First-principles data

Calculations on orthorhombic Ni1 O9 P2 Ta1 (Pnma, No. 62) with r²SCAN+U yield a distance to the next valence band of its spin of 0.12 eV.
Calculations on monoclinic Co1 Mo1 O6 Sr2 (P21/c, No. 14) with r²SCAN+U yield a distance to the next valence band of its spin of 0.00 eV.
With r²SCAN+U+rVV10, we obtain for monoclinic Cl6 Cs1 Cu1 Ni1 (C2, No. 5) a distance to the next valence band of its spin of 0.09 eV and a distance to the valence top of the other spin of 0.01 eV.
With DFT (r2SCAN), we obtain for tetragonal Cu3 O8 Pb2 Sm1 Sr2 (P4/mmm, No. 123) a distance to the next valence band of its spin of 0.00 eV.
With DFT (r2SCAN), we obtain for triclinic Hg2 Ir1 O6 Rb2 (P-1, No. 2) a distance to the next valence band of its spin of 0.02 eV.
Calculations on triclinic Fe1 H2 Li3 O10 P2 V1 (P1, No. 1) with r²SCAN+U yield a distance to the next valence band of its spin of 0.52 eV.
Calculations on monoclinic F7 K2 Pu1 (C2/c, No. 15) with DFT (r2SCAN) yield a distance to the next valence band of its spin of 0.00 eV and a distance to the valence top of the other spin of 0.72 eV.
Calculations on tetragonal Ca1 Ir1 O6 Sr2 (I4/m, No. 87) with DFT (r2SCAN) yield a distance to the next valence band of its spin of 0.30 eV.
Calculations on tetragonal Ce1 K1 Se4 (P4/nbm, No. 125) with r²SCAN+rVV10 yield a distance to the next valence band of its spin of 0.00 eV.
With DFT (r2SCAN), we obtain for rhombohedral Ba4 Hf1 O12 Ru3 (R-3m, No. 166) a distance to the next valence band of its spin of 0.00 eV.
Calculations on rhombohedral F6 Ni1 Os1 (R-3, No. 148) with r²SCAN+U yield a distance to the next valence band of its spin of 0.50 eV.
Calculations on triclinic CuAl(SO4)2Cl·14H2O (P-1, No. 2) with r²SCAN+rVV10 yield a distance to the next valence band of its spin of 0.75 eV and a distance to the valence top of the other spin of 0.65 eV.
Calculations on chalcocyanite (CuSO4) with DFT (r2SCAN) yield a distance to the next valence band of its spin of 0.00 eV.
With DFT (r2SCAN), we obtain for PbGdAgS3 (C2/m) a distance to the next valence band of its spin of 0.19 eV.
Calculations on monoclinic Br4 I2 K2 U1 (C2/m, No. 12) with r²SCAN+U yield a distance to the next valence band of its spin of 0.00 eV.
Calculations on hexagonal FrCmO2 (P63/mmc, No. 194) with DFT (r2SCAN) yield a distance to the next valence band of its spin of 0.00 eV.
With r²SCAN+U, we obtain for monoclinic As2 K3 Mn1 O8 (C2/m, No. 12) a distance to the next valence band of its spin of 0.33 eV.
With r²SCAN+rVV10, we obtain for monoclinic Ag2 Np1 Se4 Tl2 (C2/m, No. 12) a distance to the next valence band of its spin of 0.21 eV.
With DFT (r2SCAN), we obtain for CuNpF6 (I4/m) a distance to the next valence band of its spin of 0.00 eV and a distance to the valence top of the other spin of 0.48 eV.
Calculations on SrFe2(PO4)2·2H2O (C2/m) with r²SCAN+U yield a distance to the next valence band of its spin of 0.00 eV.
Calculations on K2ReBr4F2 (C2/m) with r²SCAN+rVV10 yield a distance to the next valence band of its spin of 0.06 eV.
With DFT (r2SCAN), we obtain for CuNbO3F (P-1) a distance to the next valence band of its spin of 0.16 eV.
With r²SCAN+U, we obtain for Na2TlUCl6 (R3) a distance to the next valence band of its spin of 0.00 eV and a distance to the valence top of the other spin of 2.40 eV.
With DFT (r2SCAN), we obtain for green phase BaTm2CuO5 a distance to the next valence band of its spin of 0.00 eV.